Compound & Space group & Theory & Remark & Energy of mixing from HfB2 and HfAl2 in the P6/mmm structure [meV/atom] \\
\hline
Hf$_3$Al$_4$B$_2$ & R32 & LAK & doubtful: the cell and its end members may not have kept one structure & 352.0 \\
Hf$_3$Al$_2$B$_4$ & R32 & PET-OMat-S (machine-learned potential) & doubtful: the cell and its end members may not have kept one structure & 269.3 \\
Hf$_3$Al$_5$B & R32 & HSE06 & doubtful: the cell and its end members may not have kept one structure & 262.0 \\